Calculated properties

Calculations on a bilayer of GaSe-type In2SeTe (Se-In-In-Te from the bottom) with its upper layer shifted 5/12 of the cell's long diagonal from AbbA AccA stacking (sites lettered from the bottom, anions in capitals, AbbA BaaB is at 1/3) with r2SCAN+rVV10 (remark: not checked against measurements) yield an energy referenced to the AbbA BaaB stacking configuration of 10.56 meV per unit cell, a van der Waals gap (distance between facing atomic planes) of 3.355 Å and a dipole potential step (upper vacuum relative to lower vacuum) of 514.7 mV.

Calculations on a bilayer of GaSe-type Ga2SSe (S-Ga-Ga-Se from the bottom) on GaSe-type Ga2SSe (Se-Ga-Ga-S from the bottom) in AbbA AccA stacking (stacking listed bottom to top, anions in uppercase) with HSE06-D3(BJ) on r2SCAN+rVV10 geometries (remark: not checked against measurements; sensitive to the layer spacing, which this method didn't relax) yield an energy referenced to the AbbA BaaB stacking configuration of 95.12 meV per unit cell.

Calculations on a bilayer of GaSe-type GaInTe2 (Te-In-Ga-Te from the bottom) on GaSe-type GaInTe2 (Te-Ga-In-Te from the bottom) midway between AbbA BaaB and AbbA CbbC stacking (sites lettered from the bottom, anions in capitals) with DFT (LDA) (remark: not checked against measurements) yield an energy referenced to the AbbA BaaB stacking configuration of 23.69 meV per unit cell and a van der Waals gap (distance between facing atomic planes) of 3.334 Å.

With DFT (LDA), we obtain for a bilayer of GaSe-type Ga2SeTe (Se-Ga-Ga-Te from the bottom) in AbbA AccA stacking (stacking listed bottom to top, anions in uppercase) (remark: not checked against measurements) an energy referenced to the AbbA BaaB stacking configuration of 67.64 meV per unit cell, a van der Waals gap (distance between facing atomic planes) of 3.986 Å and a dipole potential step (upper vacuum relative to lower vacuum) of 635.0 mV.